Calculated properties

When Ta$_{2}$Nb$_{3}$N$_{5}$ (R$\bar{3}$m, no. 166) is calculated with r2SCAN+D3(BJ)-ATM, the density of states N(E) averaged over approximately E$_{F}$ ± 0.2 eV is 0.395 states/eV per atom.

We ran r²SCAN on IrPtNi$_{2}$Si$_{4}$ (Pm, no. 6) (ε_[001] = -1%, uniaxial) and found that its V/N is 13.4 Å^3/atom.